Calculated properties

## cubic Cu (Fm-3m, no. 225), random substitution of copper by hafnium, concentration of 2.9 per 100 host sites
r²SCAN on PBEsol geometries results
approx. Cu share of PDOS(EF): 92 %
approx. Hf share of PDOS(EF): 8 %